A neutral vacant Te site (site 1 of 7) in ordered ZnSe0.125Te0.875 in P3m1 (48-atom supercell, referenced to the pure elements) was studied in N12 (remark: doubtful: it includes the strain energy of another functional's geometry), where its formation energy equals 3.30 eV. Within BEEF-vdW, neutral Se on the Pt site (site 3 of 3) in SnPt3Se8 in P2/m (24-atom supercell, referenced to the pure elements) (remark: doubtful: it includes the strain energy of another functional's geometry) is found to have a formation energy of 1.74 eV. Within PBEsol, a neutral vacant Ag site in AgBiTe2 (silver bismuth telluride) in R-3m (28-atom supercell, referenced to the pure elements) is found to have a formation energy of 0.13 eV. A neutral interstitial H atom in CsNa2P in Pmmn (32-atom supercell, referenced to the pure elements) was studied in BEEF-vdW, where its formation energy equals 0.37 eV. A neutral interstitial He atom in LiBa3Nb2O9 in P-3m1 (30-atom supercell, referenced to the pure elements) was studied in LDA (remark: doubtful: it includes the strain energy of another functional's geometry), where its formation energy equals -0.36 eV. Within PET-OMAD-S (machine-learned potential), a neutral vacant As site (site 2 of 4) in In6NPAs4 in C2 (36-atom supercell, referenced to the pure elements) is found to have a formation energy of 2.11 eV. A neutral vacant Au site in NiAu2Zn in P4/mmm (32-atom supercell, referenced to the pure elements) was studied in r2SCAN, where its formation energy equals 1.06 eV. A neutral vacant Si site in Na2MnSiSe4 in P-4 (32-atom supercell, referenced to the pure elements) was studied in r2SCAN, where its formation energy equals 4.40 eV. Within r2SCAN, neutral Zn on the Y site in YPt2Zn in P4/mmm (32-atom supercell, referenced to the pure elements) is found to have a formation energy of 2.20 eV. Neutral Ge on the Al site (4-fold site) in LaAgAl4Ge2 in R-3m (32-atom supercell, referenced to the pure elements) was studied in r2SCAN, where its formation energy equals 1.14 eV. Within PBEsol, a neutral vacant La site in La2MoO6 in P2_1/c (36-atom supercell, referenced to the pure elements) is found to have a formation energy of 12.19 eV. A neutral vacant Pt site (site 2 of 3) in Ca2Pt4ZnSn3 in P-4m2 (30-atom supercell, referenced to the pure elements) was studied in HSE06 (remark: doubtful: it includes the strain energy of another functional's geometry), where its formation energy equals 0.74 eV. A neutral Y vacancy (4-fold site) in Y5Ir4In in P4/mmm (40-atom cell, from the pure elements) was studied in r2SCAN, where its formation energy equals 3.30 eV. Within PBEsol, a neutral vacant Th site in KThCuS3 in Cmcm (36-atom supercell, referenced to the pure elements) is found to have a formation energy of 9.88 eV. A neutral Sb-on-Na antisite in CsNa2SbSe4 in I-42m (32-atom cell, from the pure elements) was studied in SevenNet-0 (machine-learned potential), where its formation energy equals 1.52 eV. A neutral Cu interstitial in Mg3ZnO4 in Imm2 (32-atom cell, from the pure elements) was studied in r2SCAN, where its formation energy equals 5.51 eV.